Simulation summary

Crystal & Case & Method & Remark & a-axis length [Å] & Unit-cell edge b [Å] & Unit-cell edge c [Å] \\
\hline
polar orthorhombic (Pca21) Hf0.5Zr0.5O2 with Er on 6.25% of the cation sites and compensating vacancies on 1.56% of the O sites & (001) film at -2% biaxial strain, one quasi-random Hf15Zr15Er2O63 cell & LDA & not checked against measurements & 5.102 & 4.911 & 5.116 \\